amorphous In-Ga-Zn oxide (In:Ga:Zn = 2:1:3), O atom (neighbours Zn at 2.00 Å (which has 4 O), In at 2.05 Å (5 O), In at 2.13 Å (6 O), Zn at 2.18 Å (5 O)), defect-free, quenched sample 6 / r2SCAN ΔSCF (remark: not checked against measurements; a learned potential made the glass) / O 1s core-level shift (CLS) from the mean O binding energy in the pristine film -0.29 eV
alpha-quartz GeO$_{2}$ [P3$_{1}$21], vacancy–hafnium complex (Va$_{\mathrm{Ge}}$–Hf$_{\mathrm{Ge}}$), in its lowest form at each charge / DD-r2SCAN (remark: not checked against measurements) / (0/−) thermodynamic transition level above the valence band edge 3.89 eV
m-HfO$_{2}$(-111) bearing 2.3 nm⁻² terminal and 2.3 nm⁻² bridging OH, then with Br substituted for OH at 3.1 nm⁻², recoil ejection of HfBr from the surface, kick along the outward normal to the group HfBr as a whole with ligands that it shared with its neighbours, which has 5 Hf-O, 1 Hf-Br and 1 Br-Hf bonds to the surface and whose Hf lies 2.05 Å below the highest atom, 1.31 nm² cell at 0 K, one trajectory after a recoil of 23.82 eV, the departing fragment being the kicked atoms with any ligands that hung on them, less any that have broken away / r2SCAN molecular dynamics / inward force on the departing fragment at 127.3 fs 6.89 eV/Å / inward force on the departing fragment at 182.8 fs -0.84 eV/Å / inward force on the departing fragment at 238.3 fs 0.47 eV/Å / inward force on the departing fragment at 284.8 fs 5.69 eV/Å
amorphous InGaZnO$_{4}$ with a low mass density of 4.75 g cm⁻³, O atom (neighbours Ga at 1.88 Å (which has 4 O), In at 2.03 Å (5 O), In at 2.11 Å (3 O); 3.15 Å from the defect) at an O vacancy (charge 0; the missing O was bonded to 1 In and 2 Ga; nearest metals In at 1.6 Å, Ga at 1.6 Å, Ga at 2.5 Å, Ga at 3.3 Å and Ga at 3.6 Å), 1 eV broadening, energy scale calibrated to ZnO's measured peak / r2SCAN with half a core hole (remark: not checked against measurements; a learned potential made the glass; includes a lasting rearrangement of the glass) / maximum cross-section σ$_{max}$ of the 1st of 4 O K-edge absorption peaks 0.91 Mb / absolute height of the 2nd of 4 peaks in the oxygen K-edge absorption spectrum 1.34 Mb / absolute height of the 3rd of 4 oxygen K-edge absorption peaks 0.58 Mb / peak absorption cross section σ$_{peak}$ at the oxygen K edge (4th peak out of 4) 0.58 Mb
m-ZrO$_{2}$, scandium–magnesium complex (Sc$_{\mathrm{Zr}}$–Mg$_{\mathrm{Zr}}$), in its lowest form at each charge / r²SCAN (remark: the pair may not be bound; not checked against measurements) / min eig(P$_{ij}$), elastic dipole tensor, q = -3, E$_{F}$ − E$_{VBM}$ = 0 (positive for expansion) -3.7 eV / middle eigenvalue of the elastic dipole tensor, charge state -3, E$_{F}$ at the valence band maximum (positive for lattice expansion) -1.2 eV / maximum eigenvalue of the elastic dipole tensor P$_{ij}$ for q = -3 and E$_{F}$ = E$_{VBM}$ (positive = expansive) 10.7 eV
gaseous CoCp(PF3), name: (cyclopentadienyl)(trifluorophosphine)cobalt / B2GP-PLYP-D3(BJ)//ωB97X-D3(BJ) (remark: not checked against measurements; an electronic state is unsure) / vertical electron affinity 0.06 eV
interstitial H near the interface of amorphous ZrO2 on amorphous Al2O3, 5.8 Å into the amorphous ZrO2 from interface 2, bonded to 1 O at charge +1, bonded to 2 Zr at charge -1 / HSE (remark: one site in one model; a metastable level; the H stays a proton, with its electrons on the stack's own atoms; this method missed its lab check) / (0/-1) charge transition level above the a-ZrO$_{2}$ VBM 2.97 eV / (0/-1) charge transition level below the CBM of amorphous ZrO$_{2}$ 2.09 eV / (0/-1) charge transition level above the a-Al$_{2}$O$_{3}$ VBM 2.60 eV / (0/-1) charge transition level below the CBM of amorphous Al$_{2}$O$_{3}$ 2.84 eV
V_N near the Si$_{3}$N$_{4}$/GaN interface on the polar faces of GaN, 2.2 Å into the amorphous Si3N4 from interface 2, the N face, (000-1), of GaN against Si3N4, at a site bonded to 3 Si / HSE (remark: one site in one model; one charge is only metastable; not converged with the cell's size; this method missed its lab check) / vertical charge transition level above the GaN VBM (charge 0 → +1) 1.97 eV / relaxation energy after the vertical transition from charge 0 to +1 1.43 eV / offset ΔQ of the potential energy minima in the configuration coordinate diagram, +1/0 2.9 amu^½ Å